Crystal  Case  Theory  Remark  Result
interstitial H near the Al2O3–InP(001) interface (In-terminated InP)  1.7 Å into the InP from interface 2, the lower cation-terminated (001) face of InP against Al2O3, bonded to 1 P at charge +1, bonded to 1 P at charge -1  HISS  one site in one model; a metastable level in HSE06; its depth differs with its charge; the same calculation in HSE06 missed its lab check  (0/-1) charge transition level above the VBM of InP 1.57 eV
interstitial H near the HfO2–InP(001) interface (In-terminated InP)  1.3 Å into the InP from interface 2, the lower cation-terminated (001) face of InP against HfO2, bonded to 1 O at charge +1, bonded to 1 Hf + 1 In at charge -1  HISS  one site in one model; one charge is only metastable; its depth differs with its charge; the same calculation in HSE06 missed its lab check  (+1/0) charge transition level above the VBM of InP 3.53 eV; (+1/-1) charge transition level above the VBM of InP 2.20 eV